Simulation summary

Q: What does DFT-r2SCAN give for Si$_{9}$O$_{2}$N$_{6}$ in P2$_{1}$?
A: The total magnetic moment per atom is 0.00 Bohr magnetons per atom.

Task: estimate the optB86b-vdW result for ordered Sn$_{0.5}$Ge$_{0.5}$Te$_{0.5}$Se$_{0.25}$S$_{0.25}$ in Pmc2$_{1}$.
Answer: heat of formation -0.28 eV/atom

Task: estimate the r²SCAN+rVV10 result for the (111) surface of Ag2MgCl4 in Fd-3m (remark: may be polar).
Answer: E$_{surf}$ 0.62 J/m^2

Task: estimate the DFT-r2SCAN result for a neutral vacant copper site in CuNbS$_{3}$ in Pnma (Cu-rich conditions).
Answer: defect formation energy 1.68 eV